Computed values

K2PmErTe4 in P2/m; r2SCAN+rVV10; tellurium 5p occupation number per atom: 4.8; Te 5p-band center vs. VBM (occupied states): -1.70 eV
HoAu2Si2 in I4/mmm; DFT-r2SCAN; holmium 5d occupation number per atom: 2.2; barycentre of the filled part of the Ho 5d band referenced to the Fermi energy: -3.15 eV; gold 5d occupation number per atom: 9.6; barycentre of the filled part of the Au 5d band referenced to the Fermi energy: -5.97 eV; silicon 3p occupation number per atom: 3.2; barycentre of the filled part of the Si 3p band referenced to the Fermi energy: -4.47 eV